Computed values

crystal; case; method; remark; core-level Rh 3d5/2 binding energy (from the Fermi level, calibrated to one measured line) [eV]; core-level Rh 3d5/2 binding-energy shift (relative to the substrate's own line) [eV]; initial-state part of the Rh 3d5/2 shift (relative to the substrate's own line) [eV]; final-state (screening) part of the Rh 3d5/2 shift (relative to the substrate's own line) [eV]
adsorbate-free Rh(111); "surface Rh atom (bonded to 9 Rh, and to N of the adsorbate; 0.1 Å above the adsorbate-free surface's top heavy atom) beside intact adsorbed tBuNH2, surface concentration Γ = 1.01 nm⁻²"; r2SCAN ΔSCF on r2SCAN+rVV10 geometries; its lab check passed, but had no case like this; 307.14; -0.08; -0.24; 0.16